crystal	symmetry	system	functional	remark	result
monoclinic Ta4WTi2C7	Cm	-	r2SCAN meta-GGA	doubtful: the average over energy may be far from the value at the Fermi level itself, and can even change the other way	average DOS within approximately ±0.4 eV of the Fermi level 0.297 states/eV per atom
monoclinic AlB2N3	Cm	under uniaxial strain of +1% in the [001] direction	DFT (PBE)	-	energy difference ΔE with respect to the unstrained lattice 0.491 meV per atom; uniaxial tensile stress (negative in compression) 1.859 GPa
WMoO6	-	two-dimensional crystal	DFT-LDA	doubtful	E_vac − E_VBM 9.02 eV
cubic LiCuIn2	F-43m	-	DFT-LDA	-	average DOS within approximately ±0.2 eV of the Fermi level 0.272 states/eV per atom
tetragonal RuNiCo2	P4/mmm	-	revPBE	-	total magnetic moment per atom 0.95 Bohr magnetons per atom
tetragonal MgCu2GeTe4	I-4	-	PET-MAD-S 1.6 (machine-learned potential)	-	E_f -0.34 eV per atom
cubic SrMn3Ge4O12	Im-3	-	PBE+U	-	total magnetic moment per atom 0.25 Bohr magnetons per atom
monoclinic Zr2Ti2CoPt	C2/m	-	DFT (PBE)	doubtful: it includes the strain energy of another functional's geometry	E_f -0.54 eV per atom
trigonal PtSeTe	P3m1	under uniaxial strain of +1% in the [1-100] direction	r2SCAN+D3(BJ)	-	average DOS within approximately ±0.2 eV of the Fermi level 0.287 states/eV per atom; ⟨vF⟩ 5.071 10⁵ m/s; energy difference ΔE with respect to the unstrained lattice 0.853 meV per atom; uniaxial tensile stress (negative in compression) 1.226 GPa
cubic CrGa4	Im-3m	-	PET-OMat-S (machine-learned potential)	-	E_f -0.13 eV per atom
tungsten diselenide (WSe2)	-	two-dimensional crystal	SCAN	-	frequency of the lowest Γ-point optical mode (negative values denote imaginary frequencies) 182.0 cm^-1
hexagonal Ni4HgGe	P-6m2	-	DFT (PBEsol)	-	volume per atom 12.6 Å^3/atom